Computed values

m-Hf0.5Zr0.5O2 (001) slab in vacuum (P21/c, 6 cation layers), alternately stacked Hf and Zr planes, 2 F replacing one O at a coverage of 2 substitution(s) per 27 Å² cell on each face; one-shot HSE06 on r²SCAN+rVV10 orbitals and geometries (remark: not checked against measurements; the k-mesh can miss a band edge); mean IE of the two faces: 10.26 eV; depth of the conduction band minimum below the vacuum level, averaged over both faces: 4.63 eV; calculated band gap Eg (counting any surface states): 5.63 eV
a free-standing (011) film of 8 cation layers cut from monoclinic (P21/c) HfO2, 1×2 cell, bare; r²SCAN+rVV10 (remark: the same calculation in HSE06 missed its lab check; the k-mesh can miss a band edge); bulk-referenced ionization potential (average of the two surfaces): 6.37 eV